With PBEsol, we obtain for Sr3Li2Zn2As4 (P-3m1) a volume of 23 Å³ per atom.